First-principles data

Task: estimate the optB88-vdW//rev-vdW-DF2 result for SiF3 on Mo(110) (remark: the same calculation in rev-vdW-DF2 missed its lab check).
Answer: ΔE_f (vs. HF(g), SiH4(g), H2(g)) -5.21 eV

Q: What does optB88-vdW//rev-vdW-DF2 give for COH adsorbed on Ir(111) (remark: the same calculation in rev-vdW-DF2 missed its lab check)?
A: The ΔE_f (vs. CH4(g), H2O(g), H2(g)) is 0.83 eV.

Task: estimate the HSE06 hybrid DFT result for oxygen interstitial in a-InGaZnO4 (mean over 3 sites with 2 In + 1 Ga around the defect's anion, Fermi level at the conduction band minimum, against ½O2) (remark: a learned potential made the glass; not checked against measurements, and a related check on crystals missed).
Answer: energy of formation for charge state -2 -1.16 eV

Q: What does optB88-vdW//rev-vdW-DF2 give for Ru(tmm) adsorbed on Ru(10-11) (tmm: trimethylenemethane) (remark: the same calculation in rev-vdW-DF2 missed its lab check)?
A: The energy of formation from Ru(s), CH4(g) and H2(g) is 2.96 eV.

Task: estimate the optB88-vdW//rev-vdW-DF2 result for Rh(211) with adsorbed cyclo-CH(O)CHCHCHCHCH (remark: the same calculation in rev-vdW-DF2 missed its lab check).
Answer: ΔE_f (vs. H2O(g), CH4(g), H2(g)) 5.05 eV

Task: estimate the RPBE//rev-vdW-DF2 result for adsorbed CH3C(CH)CH2 on Al/Ir-terminated IrAl(110) (remark: the same calculation in rev-vdW-DF2 missed its lab check).
Answer: E_f (vs. CH4(g), H2(g)) 4.46 eV